DFT results

formula	theory	calculated widest band gap in the vicinity of the Fermi level [eV]	calculated HOMO-LUMO gap [eV]	measured
famatinite Ga$_{0.75}$Al$_{0.25}$As	RPBE+D3	0.886	0.886	Ga0.75Al0.25As (alloy, F-43m): band gap = 1.81 eV (film, 300 K, direct, reflectivity)